With DFT (r2SCAN), we obtain for Au₃Cd₂AsO₆ (C2/m) an Au-site bond length averaged over the 2 nearest neighbours of 2.050 angstrom.
With DFT (r2SCAN), we obtain for Al₂AgAuO₄ (P6̄m2) (remark: doubtful) an Au-site bond length averaged over the 2 nearest neighbours of 2.117 angstrom.